uncovered (0001) face of cobalt, O atom (in Cl3MoO; bonded to Mo, and to 3 Co of the surface) of the adsorbed product of the step MoOCl4 → MoOCl3* + Cl*, 1.19 nm⁻² coverage | r²SCAN+rVV10 (remark: the product may have lower forms) | bond length O-Mo 1.98 Å | shortest bond length O-Co (to the surface) 1.96 Å | longest bond length O-Co (to the surface) 2.10 Å | height above the adsorbate-free surface's top heavy atom 1.4 Å
splitting of a free (SiCl3)2O molecule into neutral SiCl3OSiCl2 and Cl fragments, parent molecule: hexachlorodisiloxane | PBE0-D3(BJ)//ωB97X-D3(BJ) (remark: not checked against measurements) | bond dissociation energy at 0 K 4.69 eV
reduced-density amorphous InGaZnO4 (ρ = 5.24 g cm⁻³), O atom (bonded to 1 In, 1 Ga and 1 Zn; 3.06 Å from the defect) at an O vacancy holding one H (charge +1; as H on metal; the missing O was bonded to 2 In and 2 Zn; nearest metals In at 2.0 Å, Zn at 2.2 Å, In at 2.2 Å, Zn at 2.3 Å and Ga at 3.4 Å) | HSE06 on r²SCAN geometries (remark: such values missed their lab check; a learned potential made the glass) | quadrupole coupling C_Q of ¹⁷O 4.84 MHz
MgZr2 (R-3m), r2SCAN structure | HSE06 | ballistic conductance per area (across the (0001) plane) 0.144 ×10¹⁵ S/m² | ballistic conductance per area (across the (10-10) plane) 0.435 ×10¹⁵ S/m² | ballistic conductance per area (across the (11-20) plane) 0.443 ×10¹⁵ S/m² | ballistic conductance per area (across the (10-11) plane) 0.432 ×10¹⁵ S/m²
AlN (P63mc), cleavage through a sheet of Ga on Al sites in the (10-10) plane, wurtzite structure, 1.62 Ga per nm² or 1 per 4 primitive cells of the plane, neutral cell, cut between atomic planes 1.79 Å apart, with Al and N outermost on both sides | PBEsol on rescaled r²SCAN geometries (remark: not checked against measurements) | change in the rigid work of separation per Ga atom (from the pure crystal's) -0.40 eV | peak traction (in rigid separation, estimated at r2SCAN's peak opening) 41.7 GPa | relative change in the peak traction (from the pure crystal's, estimated at r2SCAN's peak opening) -0.8 %
HfO2/SiO2 on Si(001) (model 2), Hf atom (bonded to 6 O at 1.96 to 2.19 Å; 1.2 Å into the amorphous HfO2 from the SiO2/HfO2 interface nearest the channel's lower face) in a stack | r²SCAN ΔSCF on HSE06 geometries (remark: atoms' shifts narrowly missed their lab check; one small model of the interface; a final state kept from drawing electrons into an empty level; the frozen core made Hf's shifts 21% too large in test molecules) | core-level Hf 4f binding-energy shift (relative to the mean line inside the amorphous HfO2) -0.20 eV
RuAl (Pm-3m), free-standing (110) slab, 0.63 nm thick,, 3 atomic layers thick, top surface covered by an ordered chlorine overlayer at 7.9 atoms nm⁻², T = 300 K, current ∥ [001] | RPBE on rescaled r²SCAN geometries (remark: not checked against measurements; functionals differ widely on its moments; the adsorbed atoms are so close that they probably repel and overlap) | ballistic conductance per width 7.38 G₀/nm | ballistic conductance per cross-sectional area 0.893 ×10¹⁵ S/m² | ratio to the bulk's ballistic conductance per area 0.719 | ratio to the bulk's conductivity (at the same constant relaxation time) 0.544 | ratio to the clean film's ballistic conductance (along the same crystal direction) 0.885
RhSn2 (Cmce), r²SCAN geometry, b < c < a setting | r2SCAN | ballistic conductance per area (across the (001) plane) 0.421 ×10¹⁵ S/m² | ballistic conductance per area (across the (100) plane) 0.162 ×10¹⁵ S/m² | ballistic conductance per area (across the (010) plane) 0.417 ×10¹⁵ S/m² | ballistic conductance per area (across the (110) plane) 0.381 ×10¹⁵ S/m² | ballistic conductance per area (across the (101) plane) 0.384 ×10¹⁵ S/m² | ballistic conductance per area (across the (011) plane) 0.392 ×10¹⁵ S/m²
uncovered (110) face of molybdenum, O atom (bonded to C, and to Mo of the surface) of intact adsorbed tricarbonyl(1,3-cyclohexadiene)ruthenium, 0.89 nm⁻² coverage | r²SCAN ΔSCF on r²SCAN+rVV10 geometries (remark: not checked against measurements) | core-level O 1s binding-energy shift (relative to O bonded to C in gaseous Ru(chd)(CO)3, after adding the adsorbate-free surface's work function) -3.84 eV | initial-state part of the O 1s shift (relative to O bonded to C in gaseous Ru(chd)(CO)3, after adding the adsorbate-free surface's work function) -0.72 eV | final-state (screening) part of the O 1s shift (relative to O bonded to C in gaseous Ru(chd)(CO)3, after adding the adsorbate-free surface's work function) -3.12 eV
C54 TiSi2 (Fddd), H migration by the interstitial mechanism, path: the lowest for long-range travel along one line | r2SCAN (remark: not checked against measurements) | migration barrier 0.39 eV
amorphous In-Ga-Zn oxide (In:Ga:Zn = 10:1:1), O atom (bonded to 3 In and 1 Ga at 1.86 to 2.37 Å), defect-free, quenched sample 3 | LAK on r²SCAN geometries (remark: such values missed their lab check; a learned potential made the glass) | quadrupole coupling C_Q of ¹⁷O -2.94 MHz
clean (110) facet of W, MoCl5 adsorbed on a full inhibitor layer of C6H6 (bound by C6H6 → C6H5* + ½ H2; 2.7 per nm²), less one molecule per cell,, supercell area of 1.48 nm² | r²SCAN+rVV10 (remark: not checked against measurements) | molecular adsorption energy (negative if bound) -5.95 eV
4H-SiC (space group P6₃mc) in which As replaces 2.78% of the C atoms (1.3×10²¹ cm⁻³), dopants: neutral and periodic, site: hexagonal, neighbors: 4 Si, lattice: undoped r2SCAN, site symmetry: 3m, SOC: off | HSE06 on r²SCAN geometries (remark: not checked against measurements; another form is close in energy, and other methods may prefer it) | number of free electrons per dopant 1
the reaction Ru(EtCp)(dmpd)* → Ru(cyclo[C(CHCH3)CHCHCHCH])(dmpd)* + H* on Ru(0001) precovered with 10.1 H per nm², 1.59 nm² cell, dmpd: 2,4-dimethylpentadienyl | harmonic transition-state theory on RPBE//rev-vdW-DF2 (remark: the search may have missed a lower arrangement of the layer; may be too fast, as any rise to the separated fragments isn't counted; the reactant is unbound in this method, so this means little) | log10 of the forward rate constant in s⁻¹ (200 °C) 2.2 | log10 of the forward rate constant in s⁻¹ (300 °C) 4.0 | log10 of the forward rate constant in s⁻¹ (400 °C) 5.3
monoclinic HfO2 (P21/c), vacancy on O's site, threefold O site, charge +2, no free-carrier scattering, 1e20 defects/cm³, averaged over directions | HSE06 (partly with r²SCAN force constants) + T-matrix and Boltzmann transport (remark: the same calculation in r2SCAN missed its lab check on dopants that give free carriers; the defect's scattering is probably a little low; the host's anharmonic force constants fit less well than usual; a lower structure may have been missed; this charge state may not be the stable one) | lattice thermal conductivity at 300 K (free paths limited by boundaries to 20 nm) 4.63 W/(m K) | lattice thermal conductivity at 300 K (free paths limited by boundaries to 100 nm) 6.89 W/(m K) | lattice thermal conductivity at 300 K (free paths limited by boundaries to 1000 nm) 9.49 W/(m K)
amorphous Si2N2O with 1.7 NH2, 3.4 OH and 3.4 NH per nm², surface O atom (bonded to H and Si; 0.4 Å below the surface's top heavy atom) | r²SCAN+rVV10 (remark: one small patch, and a learned potential made the glass; the surface is metastable, as it has a lower form) | bond length O-H 0.96 Å | bond length O-Si 1.62 Å